Simulation summary

Formula	Space group	Method	Remark	Energy of mixing from In4P2AsSb and Al4P2AsSb in the Pm structure [meV/atom]
ordered Al0.25In0.75P0.5As0.25Sb0.25	No. 8	PBE	doubtful: it includes the strain energy of another functional's geometry	10.39